First-principles data

Crystal; Symmetry; Theory; Result
MgIr2Zn6; R-3m; r2SCAN; "ω_p 3.66 eV; v_F,rms 5.17 ×10⁵ m/s; resistivity–mean free path product (ρλ) 20.9 ×10⁻¹⁶ Ω m²; minimum plasma frequency 2.85 eV; largest principal plasma frequency 4.01 eV; electrical resistivity times electron mean free path (ρ·λ) for transport along the best axis 18.7 ×10⁻¹⁶ Ω m²"
LiY₄ZnAl₂; R3̄m, #166; r2SCAN; "aluminum electric field gradient (EFG) asymmetry parameter 0.00; Al NQCC (absolute value) 0.888 MHz; highest ν_NQR(Al) 0.266 MHz"
CuFeS4; P2/m; r2SCAN; "interband part of Im ε(ω) at a photon energy of 0.5 eV 18; interband part of Im ε(ω) at a photon energy of 0.75 eV 18; interband part of Im ε(ω) at a photon energy of 1 eV 11; interband part of Im ε(ω) at a photon energy of 1.25 eV 8.6; interband part of Im ε(ω) at a photon energy of 1.5 eV 8.3; interband part of Im ε(ω) at a photon energy of 2 eV 9.2"
Nb₃O₇Cl; Pnma, #62; r2SCAN; "electron density-of-states effective mass 1.0 m0; effective density of states in the conduction band at 300 K 2.5e+19 cm⁻³; E_CB2 − E_CB1 0.00 eV; m_h 6.1 m0; effective hole mass for density of states calculations 6.6 m0; valence-band effective DOS at 300 K 4.2e+20 cm⁻³"
K₄LaNp₃S₈; R3̄m, #166; r2SCAN+rVV10; "K 3p orbital occupancy per atom 6.0; VBM-referenced center of mass of the occupied K 3p partial DOS -14.50 eV; La 5d orbital occupancy per atom 1.8; La 4f orbital occupancy per atom 0.2; VBM-referenced center of mass of the occupied La 4f partial DOS -2.57 eV; Np 6d orbital occupancy per atom 1.9"
Lu₂Zr₂O₇; C2/m, #12; r2SCAN; VB1–VB2 splitting 0.19 eV
CsBa₂Al₂F₁₁; I4/mmm, #139; HSE06; "calculated minimum vertical gap between the valence and conduction bands 9.60 eV; calculated band gap with SOC 9.45 eV"
Sc₃NiAl₃Ge₂; P6̄2m, #189; r2SCAN; "interband part of Im ε(ω) at a photon energy of 0.5 eV 23; interband part of Im ε(ω) at a photon energy of 0.75 eV 13; interband part of Im ε(ω) at a photon energy of 1 eV 15; interband part of Im ε(ω) at a photon energy of 1.25 eV 23; interband part of Im ε(ω) at a photon energy of 1.5 eV 24; interband part of Im ε(ω) at a photon energy of 2 eV 21"
Ag₂As₂O₇; C2/c, #15; r2SCAN; "stiffness coefficient c44 53.1 GPa; stiffness coefficient c55 24.8 GPa; stiffness coefficient c66 11.7 GPa; stiffness coefficient c15 -10.3 GPa; stiffness coefficient c25 -10.7 GPa; stiffness coefficient c35 -28.0 GPa"
SrCrC; P4/nmm, #129; r2SCAN+rVV10; "average Sr Bader charge 0.88 e; average Cr Bader charge 1.00 e; average C Bader charge -1.79 e"
NbVO₄; P2₁/c, #14; r2SCAN+U; "first-order pressure coefficient of the electronic gap -10.6 meV/GPa; calculated volumetric deformation potential of the energy gap 2.33 eV; calculated dE_g^dir/d ln V 2.34 eV; log-log slope of magnetic moment versus volume 0.35; bulk modulus under hydrostatic loading 219 GPa"
Co₃Sb₄O₆F₆; R3, #146; r2SCAN+U; "average Bader volume per Co atom 9.0 Å3; average Bader volume per Sb atom 19.9 Å3; average Bader volume per O atom 14.0 Å3; average Bader volume per F atom 13.8 Å3"